DFT results

DFT (r2SCAN) gives BaK₂O₄Pt (I-4m2) (remark: without LO-TO splitting) a highest optical phonon frequency at Γ of 701 1/cm.

SevenNet-l3i5 (machine-learned potential) predicts that SScSe₃TlZn (P1) (remark: without LO-TO splitting) has a highest optical phonon frequency at Γ of 298 1/cm.